{"formula": "Chevrel phase CaMo₆S₈", "case": "at the r2SCAN equilibrium geometry", "xc": "r2SCAN + Boltzmann transport with a constant mean free path", "remark": "not checked against measurements", "transverse orbital magnetoresistance Δρ/ρ at Bλ = 100 T nm (averaged over three axes) [%]": 1.5, "transverse orbital magnetoresistance Δρ/ρ at Bλ = 1000 T nm (averaged over three axes) [%]": 45, "longitudinal orbital magnetoresistance Δρ/ρ at Bℓ = 100 T nm, averaged over three axes [%]": 0.81, "longitudinal orbital magnetoresistance Δρ/ρ at Bℓ = 1000 T nm, averaged over three axes [%]": 23}
{"formula": "SnNb3S6", "sg": "P6322", "case": "r2SCAN structure", "xc": "r2SCAN + SOC + Boltzmann transport with a constant mean free path", "remark": "not checked against measurements", "transverse orbital magnetoresistance Δρ/ρ at Bλ = 100 T nm (averaged over three axes) [%]": 1.1, "transverse orbital magnetoresistance Δρ/ρ at Bλ = 1000 T nm (averaged over three axes) [%]": 52, "longitudinal orbital magnetoresistance Δρ/ρ at Bℓ = 100 T nm, averaged over three axes [%]": 0.022, "longitudinal orbital magnetoresistance Δρ/ρ at Bℓ = 1000 T nm, averaged over three axes [%]": 0.24}
{"formula": "Nb₂AlC MAX phase", "sg": "P6₃/mmc", "case": "at the r2SCAN equilibrium geometry", "xc": "HSE06 + Boltzmann transport with a constant mean free path", "remark": "not checked against measurements", "transverse orbital magnetoresistance Δρ/ρ at Bλ = 100 T nm (averaged over three axes) [%]": 0.68, "transverse orbital magnetoresistance Δρ/ρ at Bλ = 1000 T nm (averaged over three axes) [%]": 27, "longitudinal orbital magnetoresistance Δρ/ρ at Bℓ = 100 T nm, averaged over three axes [%]": 0.38, "longitudinal orbital magnetoresistance Δρ/ρ at Bℓ = 1000 T nm, averaged over three axes [%]": 11}
{"formula": "ZrNiGa", "sg": "P6̄2m", "case": "at the r2SCAN equilibrium geometry", "xc": "PBEsol + Boltzmann transport with a constant mean free path", "remark": "not checked against measurements", "transverse orbital magnetoresistance Δρ/ρ at Bλ = 100 T nm (averaged over three axes) [%]": 0.52, "transverse orbital magnetoresistance Δρ/ρ at Bλ = 1000 T nm (averaged over three axes) [%]": 27, "longitudinal orbital magnetoresistance Δρ/ρ at Bℓ = 100 T nm, averaged over three axes [%]": 0.30, "longitudinal orbital magnetoresistance Δρ/ρ at Bℓ = 1000 T nm, averaged over three axes [%]": 17}
{"formula": "Ca₂Au₂Pb", "sg": "P4/mbm", "case": "at the r2SCAN equilibrium geometry", "xc": "PBEsol + Boltzmann transport with a constant mean free path", "remark": "not checked against measurements", "transverse orbital magnetoresistance Δρ/ρ at Bλ = 100 T nm (averaged over three axes) [%]": 2.6, "transverse orbital magnetoresistance Δρ/ρ at Bλ = 1000 T nm (averaged over three axes) [%]": 37, "longitudinal orbital magnetoresistance Δρ/ρ at Bℓ = 100 T nm, averaged over three axes [%]": 0.74, "longitudinal orbital magnetoresistance Δρ/ρ at Bℓ = 1000 T nm, averaged over three axes [%]": 8.6}
{"formula": "Zr3Al3C5", "sg": "P63/mmc", "case": "r2SCAN structure", "xc": "HSE06 + Boltzmann transport with a constant mean free path", "remark": "not checked against measurements", "transverse orbital magnetoresistance Δρ/ρ at Bλ = 100 T nm (averaged over three axes) [%]": 0.76, "transverse orbital magnetoresistance Δρ/ρ at Bλ = 1000 T nm (averaged over three axes) [%]": 46, "longitudinal orbital magnetoresistance Δρ/ρ at Bℓ = 100 T nm, averaged over three axes [%]": 0.017, "longitudinal orbital magnetoresistance Δρ/ρ at Bℓ = 1000 T nm, averaged over three axes [%]": 0.66}
{"formula": "PbTa3S6", "sg": "P63/mcm", "case": "r2SCAN structure", "xc": "PBEsol + Boltzmann transport with a constant mean free path", "remark": "not checked against measurements", "transverse orbital magnetoresistance Δρ/ρ at Bλ = 100 T nm (averaged over three axes) [%]": 1.7, "transverse orbital magnetoresistance Δρ/ρ at Bλ = 1000 T nm (averaged over three axes) [%]": 39, "longitudinal orbital magnetoresistance Δρ/ρ at Bℓ = 100 T nm, averaged over three axes [%]": 0.12, "longitudinal orbital magnetoresistance Δρ/ρ at Bℓ = 1000 T nm, averaged over three axes [%]": 0.75}
{"formula": "PtHg₂", "sg": "P4/mmm", "case": "at the r2SCAN equilibrium geometry", "xc": "LAK + Boltzmann transport with a constant mean free path", "remark": "not checked against measurements; the lattice has imaginary phonons at 295 K in one or more functionals", "transverse orbital magnetoresistance Δρ/ρ at Bλ = 100 T nm (averaged over three axes) [%]": 0.49, "transverse orbital magnetoresistance Δρ/ρ at Bλ = 1000 T nm (averaged over three axes) [%]": 17, "longitudinal orbital magnetoresistance Δρ/ρ at Bℓ = 100 T nm, averaged over three axes [%]": 0.23, "longitudinal orbital magnetoresistance Δρ/ρ at Bℓ = 1000 T nm, averaged over three axes [%]": 8.6}
{"formula": "Ba₂Cu₃P₄", "sg": "Ibam", "case": "r²SCAN meta-GGA geometry, axes labelled b, a, c from longest to shortest", "xc": "r2SCAN + SOC + Boltzmann transport with a constant mean free path", "remark": "not checked against measurements", "transverse orbital magnetoresistance Δρ/ρ at Bλ = 100 T nm (averaged over three axes) [%]": 1.0, "transverse orbital magnetoresistance Δρ/ρ at Bλ = 1000 T nm (averaged over three axes) [%]": 26, "longitudinal orbital magnetoresistance Δρ/ρ at Bℓ = 100 T nm, averaged over three axes [%]": 0.29, "longitudinal orbital magnetoresistance Δρ/ρ at Bℓ = 1000 T nm, averaged over three axes [%]": 8.2}
{"formula": "NaPd₃O₄", "sg": "Pm3̄n", "case": "at the r2SCAN equilibrium geometry", "xc": "HSE06 + Boltzmann transport with a constant mean free path", "remark": "not checked against measurements", "transverse orbital magnetoresistance Δρ/ρ at Bλ = 100 T nm (averaged over three axes) [%]": 0.97, "transverse orbital magnetoresistance Δρ/ρ at Bλ = 1000 T nm (averaged over three axes) [%]": 31, "longitudinal orbital magnetoresistance Δρ/ρ at Bℓ = 100 T nm, averaged over three axes [%]": 0.21, "longitudinal orbital magnetoresistance Δρ/ρ at Bℓ = 1000 T nm, averaged over three axes [%]": 3.5}
{"formula": "RhGa₃", "sg": "P4₂/mnm", "case": "at the r2SCAN equilibrium geometry", "xc": "r2SCAN + SOC + Boltzmann transport with a constant mean free path", "remark": "not checked against measurements", "transverse orbital magnetoresistance Δρ/ρ at Bλ = 100 T nm (averaged over three axes) [%]": 2.6, "transverse orbital magnetoresistance Δρ/ρ at Bλ = 1000 T nm (averaged over three axes) [%]": 89, "longitudinal orbital magnetoresistance Δρ/ρ at Bℓ = 100 T nm, averaged over three axes [%]": 0.81, "longitudinal orbital magnetoresistance Δρ/ρ at Bℓ = 1000 T nm, averaged over three axes [%]": 14}
{"formula": "BaPtSi", "sg": "P2₁3", "case": "at the r2SCAN equilibrium geometry", "xc": "r2SCAN + SOC + Boltzmann transport with a constant mean free path", "remark": "not checked against measurements", "transverse orbital magnetoresistance Δρ/ρ at Bλ = 100 T nm (averaged over three axes) [%]": 1.3, "transverse orbital magnetoresistance Δρ/ρ at Bλ = 1000 T nm (averaged over three axes) [%]": 50, "longitudinal orbital magnetoresistance Δρ/ρ at Bℓ = 100 T nm, averaged over three axes [%]": 0.40, "longitudinal orbital magnetoresistance Δρ/ρ at Bℓ = 1000 T nm, averaged over three axes [%]": 8.5}